Relaxed structures from a DFT study of these cases:
- a Si vacancy with added 2 H near the interface of pseudomorphic Si0.75Ge0.25 on Si(001)
- a Si vacancy near the interface of pseudomorphic Si0.75Ge0.25 on Si(001)

They can include metastable forms and reference structures, such as a clean host or a free molecule. Learned potentials proposed many of the starting structures, and made any amorphous part.

A periodic cell (Ge30H2Si209, charge -1, net moment 1 μB), relaxed in r2SCAN:
241
Lattice="12.174 0 0 0 12.174 0 0 0 32.9198" pbc="T T T"
Si 7.924 0.594 0.697
Si 11.572 1.85 0.699
Si 3.045 3.028 0.716
Si 6.687 4.281 0.697
Ge 10.351 5.472 0.72
Si 1.836 6.68 0.711
Si 5.477 7.92 0.711
Ge 9.129 9.13 0.719
Ge 0.637 10.306 0.697
Si 4.278 11.559 0.719
Ge 0.026 0.023 2.095
Si 3.672 1.21 2.085
Ge 7.32 2.438 2.092
Si 10.979 3.631 2.112
Si 2.418 4.848 2.067
Si 6.116 6.104 2.063
Si 9.761 7.306 2.127
Si 1.24 8.474 2.111
Si 4.868 9.732 2.092
Si 8.487 10.972 2.098
Ge 4.261 5.49 3.447
Si 7.922 6.704 3.446
Si 1.881 0.602 3.474
Si 5.48 1.788 3.472
Si 9.175 3.024 3.484
Si 0.616 4.272 3.466
Si 11.594 7.89 3.483
Si 3.051 9.122 3.469
Si 6.684 10.342 3.467
Ge 10.326 11.557 3.508
Si 7.309 8.509 4.803
Si 10.997 9.7 4.847
Si 2.477 10.957 4.827
Si 6.101 12.163 4.847
Si 9.738 1.236 4.898
Ge 1.235 2.432 4.87
Ge 4.884 3.62 4.886
Ge 8.548 4.872 4.863
Si 0.022 6.075 4.866
Si 3.629 7.311 4.852
Si 7.905 0.625 6.226
Si 1.841 6.677 6.238
Ge 5.496 7.874 6.22
Ge 9.153 9.074 6.212
Ge 0.65 10.347 6.249
Si 4.272 11.584 6.203
Si 11.564 1.815 6.263
Si 3.048 3.048 6.298
Si 6.722 4.247 6.272
Si 10.399 5.462 6.258
Si 0.019 0.021 7.646
Si 3.66 1.196 7.604
Si 7.319 2.424 7.619
Si 10.994 3.639 7.626
Si 2.456 4.883 7.646
Si 6.1 6.044 7.641
Si 9.741 7.246 7.63
Si 1.258 8.483 7.623
Ge 4.894 9.768 7.625
Ge 8.55 10.964 7.627
Si 1.851 0.613 8.998
Si 5.481 1.805 8.954
Si 9.165 3.01 8.969
Si 0.632 4.265 9.011
Si 4.286 5.454 9.022
Si 7.922 6.656 8.988
Ge 11.579 7.91 9.011
Si 6.73 10.325 9.021
Si 10.394 11.57 9.023
Ge 3.067 9.082 9.073
Si 4.862 3.589 10.331
Si 8.541 4.821 10.309
Ge 6.127 0.003 10.381
Si 9.742 1.205 10.368
Si 1.265 2.444 10.364
Si 0.054 6.078 10.4
Ge 7.312 8.486 10.425
Si 10.982 9.766 10.41
Si 2.408 10.968 10.381
Ge 3.828 7.248 10.556
Si 6.731 4.14 11.618
Ge 11.593 1.801 11.748
Ge 10.326 5.529 11.741
Si 7.957 0.617 11.789
Si 3.057 3.048 11.762
Si 1.854 6.68 11.796
Si 9.169 9.166 11.763
Si 0.63 10.343 11.773
Ge 4.239 11.558 11.78
Si 5.722 7.725 12.048
H 6.335 5.367 12.358
Si 3.61 1.231 13.147
Si 7.314 2.442 13.12
Si 1.251 8.523 13.13
Ge 10.928 3.662 13.171
Si 2.413 4.851 13.154
Si 9.661 7.351 13.15
Ge 4.919 9.676 13.178
Si 8.53 10.963 13.15
Si 0.009 12.136 13.162
H 5.316 5.86 13.86
Si 7.708 6.796 14.326
Si 1.821 0.58 14.519
Ge 5.459 1.85 14.525
Si 9.055 3.118 14.532
Si 0.611 4.257 14.52
Ge 11.54 7.956 14.491
Si 3.034 9.115 14.546
Si 10.343 11.575 14.514
Si 4.126 5.448 14.641
Si 6.724 10.389 14.565
Si 8.414 5.009 15.783
Si 6.077 0.007 15.923
Ge 9.695 1.254 15.895
Ge 1.207 2.422 15.917
Ge 12.157 6.084 15.919
Si 3.605 7.318 15.948
Si 7.312 8.525 15.866
Si 10.93 9.781 15.914
Si 2.425 10.945 15.896
Si 4.832 3.662 15.962
Si 6.689 4.307 17.245
Si 10.248 5.485 17.231
Si 5.479 7.934 17.247
Si 7.869 0.62 17.302
Si 11.53 1.843 17.307
Si 3.04 3.039 17.322
Si 1.811 6.718 17.324
Si 9.104 9.147 17.263
Si 0.591 10.369 17.267
Si 4.242 11.567 17.267
Si 12.153 0.01 18.645
Si 7.288 2.475 18.625
Si 10.91 3.686 18.626
Si 6.069 6.111 18.626
Si 9.716 7.317 18.619
Si 4.858 9.743 18.628
Si 8.502 10.964 18.642
Si 3.639 1.207 18.655
Si 2.418 4.879 18.661
Si 1.189 8.549 18.653
Si 1.806 0.614 20.009
Si 5.47 1.844 19.996
Si 9.108 3.058 20.003
Si 0.574 4.277 19.995
Si 4.253 5.494 20.003
Si 7.895 6.713 19.992
Si 11.536 7.923 19.998
Si 3.031 9.146 19.998
Si 6.677 10.357 20
Si 10.327 11.573 20.004
Si 6.078 0.015 21.358
Si 9.723 1.23 21.361
Si 1.195 2.449 21.357
Si 4.857 3.665 21.363
Si 8.504 4.887 21.359
Si 12.156 6.102 21.362
Si 3.638 7.319 21.362
Si 7.288 8.533 21.363
Si 10.934 9.747 21.365
Si 2.421 10.965 21.368
Si 7.902 0.616 22.724
Si 11.55 1.835 22.724
Si 3.026 3.056 22.717
Si 6.684 4.271 22.724
Si 10.332 5.488 22.723
Si 1.812 6.706 22.722
Si 5.465 7.923 22.724
Si 9.113 9.139 22.728
Si 0.593 10.352 22.724
Si 4.251 11.58 22.721
Si 12.162 0.008 24.084
Si 3.64 1.23 24.081
Si 7.295 2.443 24.084
Si 10.945 3.662 24.086
Si 2.423 4.88 24.083
Si 6.076 6.096 24.086
Si 9.728 7.312 24.087
Si 1.205 8.529 24.087
Si 4.861 9.752 24.083
Si 8.511 10.966 24.09
Si 1.817 0.617 25.444
Si 5.469 1.833 25.443
Si 9.122 3.047 25.448
Si 0.6 4.269 25.446
Si 4.251 5.484 25.445
Si 7.905 6.699 25.448
Si 11.556 7.918 25.449
Si 3.036 9.14 25.444
Si 6.686 10.354 25.449
Si 10.34 11.572 25.45
Si 6.078 0.007 26.808
Si 9.734 1.224 26.813
Si 1.212 2.443 26.808
Si 4.864 3.657 26.806
Si 8.514 4.871 26.81
Si 12.167 6.092 26.811
Si 3.646 7.312 26.804
Si 7.301 8.526 26.808
Si 10.952 9.745 26.81
Si 2.43 10.965 26.806
Si 7.906 0.611 28.17
Si 11.564 1.832 28.173
Si 3.042 3.047 28.169
Si 6.689 4.26 28.171
Si 10.342 5.476 28.171
Si 1.825 6.701 28.168
Si 5.475 7.912 28.164
Si 9.127 9.134 28.171
Si 0.608 10.352 28.168
Si 4.255 11.57 28.171
Si 0.005 0.004 29.531
Si 3.652 1.223 29.536
Si 7.299 2.434 29.536
Si 10.956 3.655 29.54
Si 2.437 4.875 29.529
Si 6.079 6.086 29.529
Si 9.734 7.303 29.528
Si 1.221 8.527 29.531
Si 4.873 9.738 29.524
Si 8.521 10.962 29.534
Si 1.83 0.609 30.897
Si 5.477 1.825 30.906
Si 9.127 3.038 30.897
Si 0.618 4.264 30.894
Si 4.258 5.478 30.901
Si 7.905 6.695 30.887
Si 11.566 7.908 30.881
Si 3.056 9.125 30.891
Si 6.694 10.348 30.891
Si 10.354 11.572 30.889
Si 8.5 4.865 32.244
Si 0.023 6.096 32.249
Si 7.282 8.514 32.247
Si 10.959 9.735 32.226
Si 2.479 10.959 32.245
Si 9.748 1.217 32.265
Si 1.225 2.437 32.259
Si 4.862 3.652 32.268
Si 3.655 7.303 32.269
Si 6.094 12.169 32.264

A periodic cell (Ge30H2Si209, charge -1, net moment 1 μB), relaxed in r2SCAN:
241
Lattice="12.174 0 0 0 12.174 0 0 0 32.9198" pbc="T T T"
Si 7.911 0.591 0.694
Si 11.56 1.845 0.7
Si 3.034 3.025 0.717
Si 6.676 4.278 0.697
Ge 10.338 5.466 0.723
Si 1.824 6.676 0.713
Si 5.466 7.917 0.71
Ge 9.117 9.126 0.718
Ge 0.625 10.301 0.696
Si 4.267 11.556 0.717
Ge 0.009 0.015 2.095
Si 3.657 1.204 2.084
Ge 7.304 2.433 2.092
Si 10.961 3.621 2.115
Si 2.4 4.842 2.069
Si 6.099 6.099 2.063
Si 9.742 7.3 2.127
Si 1.222 8.469 2.112
Si 4.851 9.727 2.091
Si 8.467 10.967 2.093
Ge 4.243 5.484 3.448
Si 7.903 6.698 3.447
Si 1.864 0.593 3.471
Si 5.464 1.783 3.471
Si 9.155 3.013 3.49
Si 0.595 4.264 3.469
Si 11.572 7.884 3.483
Si 3.033 9.117 3.469
Si 6.665 10.337 3.466
Ge 10.302 11.553 3.502
Si 7.284 8.503 4.802
Si 10.963 9.696 4.84
Si 2.458 10.95 4.829
Si 6.08 12.157 4.847
Si 9.71 1.22 4.905
Ge 1.21 2.417 4.867
Ge 4.863 3.611 4.885
Ge 8.523 4.864 4.862
Si 12.167 6.067 4.866
Si 3.605 7.305 4.852
Si 7.878 0.603 6.24
Si 1.812 6.67 6.234
Ge 5.471 7.867 6.221
Ge 9.122 9.068 6.213
Ge 0.613 10.348 6.232
Si 4.254 11.58 6.205
Si 11.539 1.801 6.264
Si 3.023 3.034 6.292
Si 6.699 4.236 6.272
Si 10.369 5.456 6.264
Si 3.64 1.19 7.608
Si 7.297 2.413 7.619
Si 10.97 3.627 7.622
Si 2.425 4.867 7.633
Si 6.071 6.034 7.64
Si 9.696 7.24 7.635
Si 1.201 8.482 7.599
Ge 4.875 9.762 7.627
Si 12.165 0.008 7.651
Ge 8.507 10.935 7.654
Si 1.825 0.613 8.999
Si 5.462 1.8 8.959
Si 9.147 2.993 8.966
Si 0.605 4.255 9.005
Si 4.249 5.44 9.004
Si 7.881 6.644 9.004
Ge 11.536 7.904 9.005
Ge 3 9.113 9.023
Si 10.364 11.55 9.029
Si 6.694 10.273 9.069
Si 4.844 3.59 10.336
Si 8.515 4.801 10.302
Si 9.729 1.193 10.369
Si 1.252 2.446 10.366
Si 0.001 6.067 10.385
Si 10.926 9.74 10.422
Si 2.371 10.969 10.383
Ge 6.106 12.166 10.385
Ge 3.675 7.258 10.459
Ge 7.196 8.396 10.511
Si 6.718 4.135 11.623
Ge 11.584 1.793 11.745
Ge 10.299 5.493 11.735
Si 7.947 0.608 11.79
Si 3.04 3.067 11.764
Si 1.782 6.666 11.779
Si 9.098 9.132 11.78
Si 0.59 10.332 11.773
Ge 4.214 11.56 11.781
Si 5.422 7.632 12.041
H 6.314 5.358 12.367
Si 3.612 1.247 13.142
Si 7.324 2.44 13.123
Si 9.718 7.338 13.145
Si 1.252 8.527 13.127
Ge 10.962 3.66 13.177
Si 2.472 4.898 13.155
Ge 4.876 9.667 13.176
Si 8.525 10.955 13.156
Si 0.008 12.135 13.163
H 6.804 6.35 13.893
Si 4.362 5.663 14.333
Si 1.825 0.594 14.514
Ge 5.463 1.881 14.523
Si 9.092 3.09 14.532
Si 0.662 4.276 14.505
Ge 11.57 7.955 14.509
Si 6.713 10.372 14.546
Si 10.348 11.563 14.515
Si 8.017 6.758 14.643
Si 3.017 9.136 14.568
Si 4.874 3.831 15.8
Si 6.079 0.013 15.906
Ge 9.722 1.238 15.903
Ge 1.243 2.447 15.908
Si 8.555 4.893 15.947
Ge 0.038 6.084 15.925
Si 3.66 7.295 15.872
Si 7.331 8.579 15.944
Si 10.951 9.783 15.923
Si 2.425 10.97 15.902
Si 3.122 3.109 17.238
Si 6.683 4.303 17.245
Si 5.474 7.936 17.25
Si 7.878 0.618 17.294
Si 11.568 1.849 17.303
Si 10.363 5.475 17.313
Si 1.88 6.728 17.297
Si 9.145 9.171 17.303
Si 0.608 10.378 17.277
Si 4.254 11.582 17.263
Si 0.002 0.021 18.649
Si 3.67 1.258 18.609
Si 7.288 2.472 18.621
Si 2.457 4.887 18.638
Si 6.093 6.12 18.626
Si 9.75 7.324 18.644
Si 1.224 8.548 18.638
Si 4.868 9.755 18.625
Si 10.969 3.663 18.671
Si 8.523 10.986 18.662
Si 1.843 0.641 19.985
Si 5.481 1.846 19.997
Si 9.119 3.061 19.998
Si 0.632 4.277 20.006
Si 4.276 5.5 20
Si 7.915 6.718 19.997
Si 11.575 7.934 20.002
Si 3.048 9.155 20
Si 6.689 10.361 20.001
Si 10.351 11.591 20.014
Si 6.088 0.018 21.359
Si 9.735 1.241 21.368
Si 1.228 2.451 21.365
Si 4.876 3.671 21.362
Si 8.521 4.889 21.36
Si 0.01 6.105 21.362
Si 3.657 7.324 21.36
Si 7.304 8.538 21.364
Si 10.958 9.756 21.366
Si 2.442 10.985 21.354
Si 7.913 0.62 22.726
Si 11.569 1.845 22.722
Si 3.051 3.06 22.726
Si 6.7 4.274 22.725
Si 10.353 5.492 22.718
Si 1.833 6.713 22.724
Si 5.48 7.927 22.725
Si 9.132 9.145 22.725
Si 0.615 10.368 22.718
Si 4.264 11.584 22.723
Si -0.001 0.015 24.084
Si 3.655 1.232 24.087
Si 7.306 2.446 24.087
Si 10.959 3.667 24.086
Si 2.437 4.884 24.086
Si 6.088 6.099 24.086
Si 9.741 7.315 24.083
Si 1.22 8.539 24.083
Si 4.871 9.754 24.083
Si 8.522 10.968 24.089
Si 1.826 0.622 25.446
Si 5.48 1.835 25.448
Si 9.133 3.05 25.446
Si 0.611 4.274 25.447
Si 4.263 5.487 25.447
Si 7.917 6.702 25.446
Si 11.567 7.924 25.444
Si 3.045 9.143 25.445
Si 6.695 10.356 25.448
Si 10.349 11.576 25.448
Si 6.084 0.006 26.81
Si 9.739 1.226 26.812
Si 1.217 2.446 26.81
Si 4.869 3.659 26.808
Si 8.519 4.873 26.809
Si 12.172 6.097 26.809
Si 3.651 7.313 26.804
Si 7.306 8.527 26.807
Si 10.956 9.747 26.808
Si 2.434 10.968 26.807
Si 7.91 0.612 28.171
Si 11.567 1.833 28.173
Si 3.045 3.049 28.171
Si 6.693 4.261 28.172
Si 10.345 5.478 28.169
Si 1.827 6.703 28.168
Si 5.479 7.913 28.164
Si 9.13 9.135 28.17
Si 0.61 10.353 28.168
Si 4.258 11.571 28.172
Si 0.002 0.003 29.53
Si 3.649 1.223 29.536
Si 7.297 2.433 29.536
Si 10.954 3.655 29.54
Si 2.434 4.875 29.53
Si 6.077 6.085 29.53
Si 9.731 7.302 29.527
Si 1.218 8.526 29.531
Si 4.87 9.737 29.524
Si 8.519 10.96 29.533
Si 1.825 0.607 30.897
Si 5.472 1.825 30.905
Si 9.123 3.037 30.897
Si 0.613 4.262 30.895
Si 4.254 5.477 30.901
Si 7.901 6.693 30.887
Si 11.561 7.905 30.881
Si 3.051 9.123 30.891
Si 6.69 10.347 30.89
Si 10.35 11.571 30.889
Si 8.491 4.862 32.244
Si 7.271 8.511 32.246
Si 10.949 9.731 32.225
Si 2.468 10.956 32.244
Si 9.739 1.214 32.264
Si 1.215 2.433 32.26
Si 4.853 3.65 32.269
Si 0.013 6.092 32.251
Si 3.645 7.3 32.27
Si 6.084 12.166 32.261

A periodic cell (Ge30H2Si209, charge -1, net moment 1 μB), relaxed in r2SCAN:
241
Lattice="12.174 0 0 0 12.174 0 0 0 32.9198" pbc="T T T"
Si 7.914 0.605 0.687
Si 11.563 1.859 0.69
Si 3.039 3.037 0.709
Si 6.68 4.292 0.691
Ge 10.342 5.481 0.714
Si 1.828 6.689 0.707
Si 5.468 7.931 0.707
Ge 9.119 9.141 0.712
Ge 0.627 10.314 0.688
Si 4.269 11.57 0.713
Ge 0.012 0.031 2.084
Si 3.66 1.219 2.079
Ge 7.31 2.447 2.084
Si 10.968 3.638 2.103
Si 2.41 4.855 2.059
Si 6.105 6.114 2.057
Si 9.747 7.316 2.117
Si 1.229 8.485 2.104
Si 4.856 9.745 2.087
Si 8.472 10.985 2.088
Ge 4.249 5.501 3.441
Si 7.91 6.715 3.439
Si 1.864 0.61 3.463
Si 5.469 1.801 3.462
Si 9.164 3.035 3.477
Si 0.606 4.277 3.453
Si 11.578 7.902 3.47
Si 3.037 9.139 3.464
Si 6.67 10.358 3.462
Ge 10.307 11.576 3.494
Si 6.087 0.007 4.843
Si 0.006 6.082 4.843
Si 3.613 7.326 4.841
Si 7.295 8.523 4.792
Si 10.976 9.719 4.825
Si 2.464 10.975 4.825
Si 9.72 1.249 4.895
Ge 1.209 2.433 4.86
Ge 4.869 3.629 4.877
Ge 8.531 4.881 4.854
Si 7.887 0.646 6.227
Si 10.391 5.468 6.24
Si 1.817 6.689 6.215
Ge 5.48 7.89 6.208
Ge 9.139 9.093 6.197
Ge 0.619 10.371 6.228
Si 4.259 11.613 6.203
Si 11.539 1.829 6.269
Si 3.025 3.045 6.275
Si 6.705 4.257 6.264
Si -0.001 0.033 7.649
Si 3.655 1.225 7.617
Si 7.299 2.443 7.627
Si 10.957 3.654 7.633
Si 2.418 4.877 7.602
Si 6.08 6.057 7.626
Si 9.734 7.257 7.597
Si 1.215 8.501 7.586
Ge 4.885 9.79 7.61
Ge 8.535 10.979 7.618
Si 7.926 6.663 8.948
Si 1.839 0.627 8.995
Si 5.466 1.859 8.985
Si 9.124 3.051 8.994
Si 0.612 4.27 8.995
Si 4.24 5.436 8.963
Ge 11.555 7.921 8.997
Ge 3.015 9.127 9.01
Si 6.715 10.351 9.016
Si 10.369 11.588 9.028
Si 8.445 4.855 10.343
Ge 6.115 0.032 10.382
Si 9.714 1.232 10.369
Si 1.257 2.458 10.357
Si 4.89 3.669 10.373
Si 0.023 6.081 10.382
Ge 3.709 7.253 10.415
Ge 7.291 8.477 10.378
Si 10.949 9.768 10.407
Si 2.397 10.978 10.377
Ge 11.582 1.811 11.738
Si 3.064 3.044 11.744
Si 6.589 4.546 11.737
Ge 10.296 5.525 11.713
Si 7.918 0.715 11.801
Si 1.825 6.67 11.774
Si 5.625 7.53 11.812
Si 9.118 9.184 11.762
Si 0.613 10.343 11.761
Ge 4.254 11.5 11.784
Si 3.623 1.212 13.128
Si 7.25 2.634 13.052
Si 2.399 4.84 13.139
Si 9.734 7.374 13.13
Si 1.27 8.526 13.114
Ge 4.959 9.524 13.113
Si 8.514 11.013 13.133
Ge 10.918 3.674 13.164
Si 0.008 12.142 13.15
H 5.233 5.838 13.736
H 6.885 6.415 13.768
Si 1.83 0.577 14.502
Ge 5.479 1.863 14.49
Si 9.043 3.101 14.505
Si 0.606 4.254 14.511
Ge 11.585 7.966 14.497
Si 3.063 9.1 14.522
Si 6.724 10.349 14.519
Si 10.345 11.57 14.501
Si 4.114 5.444 14.62
Si 8.036 6.777 14.623
Ge 9.697 1.246 15.876
Ge 1.22 2.42 15.904
Si 4.847 3.661 15.941
Si 8.532 4.896 15.93
Ge 0.015 6.082 15.922
Si 3.621 7.314 15.939
Si 7.338 8.577 15.939
Si 10.949 9.788 15.91
Si 2.447 10.939 15.871
Si 6.082 12.165 15.875
Si 4.257 11.57 17.245
Si 7.87 0.603 17.276
Si 11.541 1.838 17.292
Si 3.055 3.045 17.311
Si 6.688 4.289 17.27
Si 10.338 5.472 17.309
Si 1.837 6.717 17.329
Si 5.485 7.927 17.258
Si 9.149 9.165 17.301
Si 0.616 10.368 17.256
Si 12.169 0.008 18.634
Si 3.652 1.207 18.642
Si 7.292 2.449 18.626
Si 6.084 6.108 18.638
Si 9.742 7.32 18.646
Si 4.866 9.75 18.622
Si 10.956 3.656 18.663
Si 2.436 4.874 18.663
Si 1.205 8.55 18.65
Si 8.519 10.979 18.655
Si 1.821 0.614 20
Si 5.476 1.834 19.999
Si 9.117 3.047 20.002
Si 0.608 4.268 20.017
Si 4.265 5.491 20.009
Si 7.91 6.712 20.001
Si 11.561 7.929 20.012
Si 3.043 9.149 19.997
Si 6.687 10.356 19.999
Si 10.348 11.581 20.007
Si 6.086 0.009 21.361
Si 9.737 1.229 21.368
Si 1.218 2.439 21.368
Si 4.87 3.66 21.363
Si 8.516 4.88 21.359
Si 12.173 6.1 21.369
Si 3.648 7.32 21.361
Si 7.297 8.534 21.365
Si 10.948 9.752 21.37
Si 2.431 10.967 21.365
Si 7.911 0.614 22.725
Si 11.563 1.837 22.728
Si 3.043 3.053 22.725
Si 6.695 4.269 22.724
Si 10.343 5.487 22.723
Si 1.825 6.709 22.726
Si 5.473 7.924 22.725
Si 9.122 9.141 22.728
Si 0.604 10.357 22.726
Si 4.258 11.578 22.723
Si 12.17 0.01 24.088
Si 3.651 1.228 24.087
Si 7.304 2.442 24.084
Si 10.955 3.663 24.087
Si 2.433 4.88 24.084
Si 6.083 6.095 24.084
Si 9.734 7.312 24.085
Si 1.213 8.532 24.088
Si 4.866 9.751 24.084
Si 8.517 10.966 24.091
Si 1.823 0.62 25.446
Si 5.477 1.834 25.446
Si 9.129 3.049 25.446
Si 0.607 4.273 25.447
Si 4.259 5.486 25.445
Si 7.91 6.702 25.446
Si 11.56 7.921 25.447
Si 3.041 9.142 25.445
Si 6.69 10.356 25.448
Si 10.345 11.574 25.45
Si 6.082 0.008 26.808
Si 9.737 1.226 26.811
Si 1.216 2.447 26.808
Si 4.868 3.659 26.805
Si 8.517 4.874 26.807
Si 12.17 6.096 26.809
Si 3.649 7.314 26.802
Si 7.303 8.528 26.806
Si 10.954 9.747 26.809
Si 2.433 10.968 26.806
Si 7.908 0.615 28.168
Si 11.565 1.837 28.171
Si 3.044 3.053 28.167
Si 6.691 4.265 28.169
Si 10.342 5.481 28.167
Si 1.826 6.707 28.166
Si 5.476 7.917 28.162
Si 9.127 9.139 28.169
Si 0.609 10.356 28.166
Si 4.256 11.575 28.17
Si 0.003 0.009 29.527
Si 3.651 1.229 29.532
Si 7.297 2.438 29.532
Si 10.954 3.66 29.537
Si 2.436 4.881 29.526
Si 6.077 6.091 29.526
Si 9.731 7.307 29.524
Si 1.219 8.532 29.528
Si 4.87 9.742 29.521
Si 8.519 10.966 29.53
Si 1.827 0.616 30.892
Si 5.473 1.833 30.9
Si 9.123 3.046 30.892
Si 0.615 4.272 30.889
Si 4.255 5.486 30.897
Si 7.901 6.702 30.883
Si 11.562 7.914 30.876
Si 3.052 9.132 30.888
Si 6.689 10.355 30.886
Si 10.35 11.579 30.884
Si 8.494 4.872 32.238
Si 0.017 6.103 32.244
Si 7.273 8.522 32.242
Si 10.951 9.741 32.219
Si 2.471 10.967 32.239
Si 6.086 0.003 32.257
Si 9.741 1.224 32.258
Si 1.219 2.444 32.253
Si 4.857 3.659 32.263
Si 3.649 7.311 32.265
